Compound  Space group  Theory  Result
Bi5Cu2O12  No. 12  r2SCAN+U  average Bader volume of Bi 16.2 Å³; average Bader volume of Cu 7.8 Å³; average Bader volume of O 13.1 Å³
Rb2CuNiCl6  No. 139  r2SCAN+U  average Bader volume of Rb 26.3 Å³; average Bader volume of Cu 11.2 Å³; average Bader volume of Ni 10.4 Å³; average Bader volume of Cl 27.5 Å³
ScMg3Zr3  No. 176  r2SCAN  average Bader volume of Sc 14.3 Å³; average Bader volume of Mg 11.2 Å³; average Bader volume of Zr 37.3 Å³
SrRuF5  C2/c  r2SCAN  average Bader volume of Sr 16.9 Å³; average Bader volume of Ru 12.8 Å³; average Bader volume of F 16.4 Å³
LaPtAl2Ge  No. 107  r2SCAN  average Bader volume of La 21.9 Å³; average Bader volume of Pt 34.5 Å³; average Bader volume of Al 8.8 Å³; average Bader volume of Ge 26.1 Å³
AuRhF6  No. 12  r2SCAN+rVV10  average Bader volume of Au 16.8 Å³; average Bader volume of Rh 11.0 Å³; average Bader volume of F 12.3 Å³
RhPdGe  No. 216  r2SCAN  average Bader volume of Rh 17.7 Å³; average Bader volume of Pd 17.3 Å³; average Bader volume of Ge 12.4 Å³
GdCuSb2  No. 129  r2SCAN  average Bader volume of Gd 18.5 Å³; average Bader volume of Cu 15.0 Å³; average Bader volume of Sb 29.6 Å³
ZrMoGa  No. 74  r2SCAN  average Bader volume of Zr 15.8 Å³; average Bader volume of Mo 19.6 Å³; average Bader volume of Ga 17.3 Å³
La6AuIn  No. 139  r2SCAN  average Bader volume of La 31.8 Å³; average Bader volume of Au 34.8 Å³; average Bader volume of In 32.8 Å³
Sr5Sn2As6  Pbam  r2SCAN+rVV10  average Bader volume of Sr 20.0 Å³; average Bader volume of Sn 24.4 Å³; average Bader volume of As 37.5 Å³
Y2MgIr  P4/mmm  r2SCAN  average Bader volume of Y 17.6 Å³; average Bader volume of Mg 27.6 Å³; average Bader volume of Ir 33.1 Å³
Cs3TaSe4  Pnma  r2SCAN+rVV10  average Bader volume of Cs 39.5 Å³; average Bader volume of Ta 16.1 Å³; average Bader volume of Se 43.5 Å³
Mg2NiSn2  No. 12  r2SCAN  average Bader volume of Mg 7.3 Å³; average Bader volume of Ni 22.2 Å³; average Bader volume of Sn 33.4 Å³
Ba2RhZn3  Fmmm  r2SCAN  average Bader volume of Ba 28.7 Å³; average Bader volume of Rh 30.1 Å³; average Bader volume of Zn 24.5 Å³
La5Pd2Sn  I4/mcm  r2SCAN  average Bader volume of La 27.1 Å³; average Bader volume of Pd 30.5 Å³; average Bader volume of Sn 42.9 Å³